bimolecular gas-phase abstraction step SiH3 + GeCl2 → SiH3Cl + GeCl by transition-state theory with Eckart tunneling on ωB97M-V//ωB97X-D3(BJ) (remark: overstated, as the saddle lies below the reactants) -> log10 of the bimolecular rate constant in cm³/(molecule·s) at 100 °C (high-pressure limit) -9.4, log10 of the bimolecular rate constant in cm³/(molecule·s) at 200 °C (high-pressure limit) -9.9, log10 of the bimolecular rate constant in cm³/(molecule·s) at 300 °C (high-pressure limit) -10.4, log10 of the bimolecular rate constant in cm³/(molecule·s) at 400 °C (high-pressure limit) -10.8
the gas-phase dissociative ionization e⁻ + ZnCl2(PMe3) → ZnCl2 + PMe3⁺ + 2 e⁻ by B2GP-PLYP-D3(BJ)//ωB97X-D3(BJ) (remark: not checked against measurements) -> Eth (thermochemical, 0 K) 8.79 eV
anatase polymorph of TiO2 doped substitutionally with 1 La (for Ti) and interstitially with 1 H per 8 formula units, lowest in energy of the arrangements tried, cell shape and volume relaxed, space group P1, parent anatase cell axes with a ≤ b by PBEsol on r²SCAN+rVV10 geometries (remark: this method missed its lab check) -> electronic contribution to the permittivity along a 6.27, ε^∞_bb 5.88, c-axis electronic dielectric constant 5.74
indium gallium zinc oxide (InGaZnO4) (P2/m, monoclinic), In vacancy next to interstitial H, Ga and Zn ordered in rows, charge -1, spin 1/2, on the In site with 6 O at a mean 2.19 Å, about Cs symmetry, nucleus: Ga with 5 O at 1.87 to 2.17 Å, 4.8 Å from the atom with the most spin, mean of 2 alike by DD-PBE0 on HSE06 geometries -> ⁶⁹Ga quadrupole coupling constant 8.69 MHz, Voronoi spin population of the atom 0.000 electrons
carborundum (SiC) (P63mc, hexagonal), 4H, (11-22)[11-2-3] shear, all other stress components relaxed by r2SCAN -> E_strain at shear strain γ = 1.4% 1.2 meV per atom, E_strain at shear strain γ = 3.5% 7.7 meV per atom, E_strain at shear strain γ = 7% 31.4 meV per atom, E_strain at shear strain γ = 10.5% 71.7 meV per atom, E_strain at shear strain γ = 14% 129.3 meV per atom, E_strain at shear strain γ = 17.5% 204.0 meV per atom
amorphous HfO2 with 6.7 OH per nm², dimethylbis(methylcyclopentadienyl)hafnium adsorbed on a full inhibitor layer of acetic acid (bound by AcOH + OH* → C2H3O2* + H2O; 6.7 per nm²), less one molecule per cell,, 1.19 nm² cell by HSE06-D3(BJ)//r²SCAN+rVV10 (remark: not checked against measurements; one patch of a glass that a learned potential made) -> non-dissociative adsorption energy (negative if bound) -0.83 eV
ordered In0.125Al0.875N (Cm, monoclinic), Cd atom occupying an In lattice site, ordered alloy phase, chemical potential of cadmium set to 0 eV and of indium to 0 eV, measured from their elemental values by r²SCAN with HSE06 band edges + a polaron self-interaction correction (remark: not checked against measurements) -> E_f(q = 0, EF = E_VBM) 2.77 eV
parallel-stacked bilayer MoS2 in AbA BcB registry, biaxial strain ε = -1%, site order: bottom to top, uppercase = anion by r²SCAN+rVV10 (remark: not checked against measurements) -> van der Waals gap (distance between facing atomic planes) 3.125 Å, potential step (top vacuum minus bottom vacuum) -51.2 mV, in-plane rigid-layer mode frequency 20.9 cm⁻¹, wavenumber of the rigid-layer breathing mode 35.8 cm⁻¹, energy splitting of the two highest occupied bands at K 55 meV, V_top − V_bottom (mean electrostatic potential at each layer's atoms) -50.0 mV
Mo(110) (clean surface), reaction [C4H10N]* + MoCl5 → Cl* + [C4H10N]MoCl4* at a full inhibitor layer of butylamine (bound by BuNH2 → C4H10N* + ½ H2; 5.9 per nm²), less one molecule per cell,, at a gas pressure of 10 Pa, in a 1.54 nm² simulation cell by transition-state theory on rev-vdW-DF2//r²SCAN+rVV10 (remark: not checked against measurements; from a constrained structure, not a true saddle; the top may be a constrained point on the way into the layer; with estimated vibrations) -> log10 of the reaction probability at 400 °C 0.0
non-crystalline SiCN hydrogenated to 39 at.% H (cell formula Si36N22C28H54), one He atom, at the bottleneck of one simulation cell, in a ring of 13 Si, 10 C and 3 N atoms, centered 1.98 Å from the nearest atom of the unperturbed glass, shortest contact He–H 2.04 Å by r²SCAN on r²SCAN+rVV10 geometries (remark: not checked against measurements; the glass is a bond-switching model) -> activation energy of permeability (peak of the lowest-barrier path across the glass, gas-phase reference) 0.17 eV, activation energy for diffusion, from the most stable site to the top of the easiest path through the glass 0.17 eV
one Mo atom on free-standing pristine monolayer 1H-NbS2 by rev-vdW-DF2 (remark: the same calculation in r2SCAN+rVV10 missed its lab check) -> adsorption energy at the most stable site, relative to the isolated atom (positive = bound) 5.71 eV, relative energy of the permeation transition state (reference: isolated atom) -3.46 eV, relative energy of the deepest site (zero: Mo atom in its bulk) 1.06 eV, relative energy of the pass-through transition state (zero: Mo atom in its bulk) 3.30 eV
carbon (C) (Fd-3m, cubic), substitutional O dopant, charge +1, spin 1/2, about C3v symmetry, nucleus: C with 4 C at 1.54 to 1.55 Å, 2.52 Å from the atom with the most spin, mean of 6 alike by r²SCAN on HSE06 geometries -> Voronoi spin population of the atom 0.010 electrons
GaN (space group P6_3mc) doped with 9.2×10²⁰ cm⁻³ of Sn replacing 2.08% of the Ga atoms, periodically repeated neutral dopants, lattice constants fixed at the undoped r2SCAN values, no SOC by LAK on r²SCAN geometries (remark: the same calculation in HSE06 missed its lab check) -> Moss–Burstein shift from rigid-band filling of the pure host to the same electron concentration 1.290 eV, electron effective mass from the plasma frequency (undoped host, rigid bands, same n) 0.420 m₀, ħω_p (unscreened, undoped host in the RBA, equal electron density) 1.73 eV
gas-phase reaction TiI3 → TiI2 + I by PBE0-D3(BJ) (remark: not checked against measurements) -> enthalpy change for the reaction at 298 K 279.2 kJ mol⁻¹, reaction entropy at 298 K and 1 bar 130 J/(mol K)
amorphous Si3N4 with 4.3 NH2 and 4.3 NH per nm², reaction [C2H3O2]* + Mo(NMe2)4 → NMe2* + [C2H3O2]Mo(NMe2)3 (Mo(NMe2)4 = tetrakis(dimethylamido)molybdenum) at a full inhibitor layer of acetic acid (bound by AcOH + NH2* → C2H3O2* + NH3; 4.3 per nm²), less one molecule per cell,, 1.16 nm² cell, gas at 10 Pa by transition-state theory on optB88-vdW//r²SCAN+rVV10 (remark: not checked against measurements; an unconfirmed saddle; its edge-sharing tetrahedra may be unusually reactive; one patch of a glass that a learned potential made; the slab has a lower form; with estimated vibrations) -> log10(k/s⁻¹) from the adsorbed state at 250 °C -12.0
the gas-phase dissociative ionization e⁻ + Cu(nacnac)(PH3) → Cu(nacnac) + PH3⁺ + 2 e⁻, nacnac: N,N'-dimethyl-2,4-pentanediiminato by B2GP-PLYP-D3(BJ)//ωB97X-D3(BJ) (remark: not checked against measurements) -> Eth (thermochemical, 0 K) 10.90 eV
β-ZrF4(100) surface, reaction Zr(C2H5)3* + F* + Zn(C2H5)2(g) → Zr(C2H5)4* + ZnF(C2H5)(g) at a top Zr atom (originally bonded to 6 F), 1.54 nm² supercell by HSE06-D3(BJ)//r²SCAN+rVV10 (remark: not checked against measurements) -> reaction energy of the ligand's uptake 2.72 eV
a-In–Ga–Zn–O with cation ratio In:Ga:Zn = 4:2:3, Ga atom (bonded to 4 O; 3.99 Å from the defect) at an O vacancy holding two H (charge +2; as one H on metal and a hydroxyl; the missing O was bonded to 3 In; nearest metals In at 2.0 Å, In at 2.2 Å, In at 2.2 Å, Ga at 3.0 Å and Zn at 3.1 Å) by r2SCAN (remark: such values missed their lab check; a learned potential made the glass) -> ⁷¹Ga quadrupolar coupling constant C_Q 24.4 MHz, quadrupolar asymmetry parameter ηQ 0.29
dissociative electron attachment to gas-phase TiOCl2 yielding O⁻ and TiCl2 by r²SCAN-D4//ωB97X-D3(BJ) (remark: not checked against measurements) -> Eth (thermochemical, 0 K) 5.36 eV
Si3Ge (P-4m2) with Bi on 2.08% of the Si sites (7.5×10²⁰ cm⁻³), ordered alloy, periodic array of neutral dopants, site beside 2 Si and 2 Ge, at the undoped r2SCAN lattice, site symmetry mm2, no spin-orbit coupling by LAK on r²SCAN geometries (remark: not checked against measurements; another form is close in energy, and other methods may prefer it) -> number of free electrons per dopant atom 1
clean W(110) slab, etch step HCl(g) → Cl (on 3 W) + H (on 3 W) (HCl breaking its H-Cl bond), 1.13 nm² supercell by r²SCAN+rVV10 -> ZPE(product) − ZPE(separated reactants) 0.03 eV
reaction cyclo[CH2CH2CH2CH2CH2CH2]* → cyclo[CH2CH2CH2CH2CH2CH]* + H* on Mo/N-terminated β-Mo2N(001) by harmonic transition-state theory on optB88-vdW//rev-vdW-DF2 (remark: the same calculation in rev-vdW-DF2 missed its lab check on barriers) -> log₁₀ of the forward rate constant kf (s⁻¹) at 200 °C 4.9, log₁₀ of the forward rate constant kf (s⁻¹) at 300 °C 6.1, log₁₀ of the forward rate constant kf (s⁻¹) at 400 °C 7.0, log10 of the reverse rate constant in s⁻¹ at 300 °C, per site at unit coverages 5.3, log10 of the reaction probability per gas-surface collision at 300 °C -2.4
Hf2Al3 (Fdd2, orthorhombic) by RPBE//rev-vdW-DF2 -> formation energy per atom -0.42 eV atom⁻¹
gas-phase dissociative ionization e⁻ + Zr(MeCp)Me → ZrMe⁺ + MeCp + 2 e⁻ by r²SCAN-D4//ωB97X-D3(BJ) (remark: not checked against measurements) -> Eth (thermochemical, 0 K) 10.54 eV
HfO2/SiO2 on Si(001) (model 2), Si atom (bonded to 3 Si at 2.37 to 2.42 Å; 0.0 Å from the defect's centre; 0.3 Å into the Si from the Si/SiO2 interface at the channel's lower face) at a Si dangling bond (backed by three Si) (charge -1; 0.3 Å into the Si from the Si/SiO2 interface at the channel's lower face) in a stack by HSE06 (remark: one small model of the interface) -> ground-state intrinsic atomic orbital (IAO) charge on the silicon atom -0.31 e
reaction of HCl with Si(NH2)3(NHSiH3) in water to give SiH3(NH2) and SiCl(NH2)3, undissociated species, c = 1 mol/L, pure H2O as implicit solvent only by r²SCAN-D4/SMD//B3LYP-D4 (remark: checked against only a few measurements) -> ΔG of reaction (25 °C) -47.2 kJ mol⁻¹
gas-phase reaction SiMeCl3 + HF → SiMeFCl2 + HCl by r²SCAN-D4//PBE0-D3(BJ) -> ΔH(298 K) of reaction -52.2 kJ mol⁻¹
amorphous Ga2O3, Ga atom (bonded to 4 O; 3.64 Å from the defect) at an O vacancy holding two H (charge 0; as two H on metals; the missing O was bonded to 4 Ga; nearest metals Ga at 1.8 Å, Ga at 2.1 Å, Ga at 2.2 Å, Ga at 2.3 Å and Ga at 3.2 Å) by r2SCAN (remark: not checked against measurements; a learned potential made the glass; with the core hole its sign may differ) -> initial-state contribution to the Ga 1s binding energy shift from the average over Ga atoms in the defect-free film 0.13 eV, initial-state gallium 1s core-electron binding energy minus that of the same atom without the defect 0.02 eV
a free-standing (110) film of 8 cation layers cut from monoclinic (P21/c) ZrO2, at +1.5% biaxial strain, bare by r²SCAN+rVV10 (remark: not checked against measurements) -> interlayer spacing between cation layers 1 and 2 (numbered from the surface, averaged over both faces) 1.221 Å, interlayer spacing between cation layers 2 and 3 (numbered from the surface, averaged over both faces) 2.286 Å, interlayer spacing between cation layers 3 and 4 (numbered from the surface, averaged over both faces) 1.396 Å, interlayer spacing between cation layers 4 and 5 (numbered from the surface, averaged over both faces) 2.192 Å
As-substituted 2H-MoSe2 (P63/mmc, 1% of Se replaced, N_As = 3.2×10²⁰ cm⁻³), non-SOC calculation, bulk layered phase, ordered array of charge-neutral dopants, undoped lattice constants from r2SCAN+rVV10 by TASK on r²SCAN+rVV10 geometries (remark: the same calculation in HSE06 missed its lab check) -> optical m* for p-type carriers 0.953 m₀, unscreened free-carrier plasma energy 0.684 eV
clean Re(0001) slab, etch step HCl(g) → Cl (on 3 Re) + H (on 3 Re) (HCl breaking its H-Cl bond), 1.05 nm² supercell by RPBE//r²SCAN+rVV10 (remark: not checked against measurements; the saddle may be that of another motion) -> activation barrier relative to the adsorbed state 0.00 eV, transition-state energy relative to the separated reactants 0.14 eV, energy barrier for the back reaction 1.78 eV, overall activation barrier (maximum energy increase from any state to a subsequent one) 0.14 eV
GaN (wurtzite), Zn content 25% and Ti content 25% of cation sites, zero stress, one Ga24Zn12Ti12N48 SQS supercell, coherent switching path through the planar layered-hexagonal structure by PBEsol (remark: not checked against measurements) -> energy barrier for polarization reversal 211.7 meV per formula unit, reaction energy of polarization switching, E_final − E_initial, without dopant rearrangement 8.8 meV per formula unit, half the switched polarization along c 127.5 μC cm⁻²